First-principles data

According to HSE (33% exact exchange) defect energies in mass action, Na-doped SnSe (10^19.58 cm⁻³) grown at 520 °C with an anion share of 1 has a log₁₀ of the hole density in cm⁻³ of 19.60, a log₁₀ of the concentration of compensating charges in cm⁻³ of 15.72 and a supersaturation in energy terms of -0.0298 eV.
According to r2SCAN meta-GGA, ErNi2Sn2 (P21/m) has a ΔE_f of -0.47 eV per atom.